First-principles data

- YTh3 (C2/m): the Boltzmann equation for a metal (r2SCAN, scaled by Ziman's formula, with PBEsol's spin-orbit correction) phonon-limited resistivity at 77 K by Ziman's formula in r2SCAN, with any correction for spin-orbit coupling 10.23 μΩ cm
- spinel Na2WO4(100): r2SCAN meta-GGA ionization potential 6.70 eV